Computed values

With DFT (PBEsol), we obtain for GB diffusion of W in fcc Rh, Σ9 (221)[1-10] symmetric tilt boundary (remark: the same calculation in r2SCAN missed its lab check) a migration barrier of the pair of substitutional W and a vacancy on Rh sites (along [1-10]) of 1.11 eV, a migration barrier of the pair of substitutional W and a vacancy on Rh sites (along [11-4]) of 1.25 eV, a migration barrier of the W interstitial or interstitialcy (along [1-10]) of 1.06 eV and a migration barrier of the W interstitial or interstitialcy (along [11-4]) of 1.53 eV.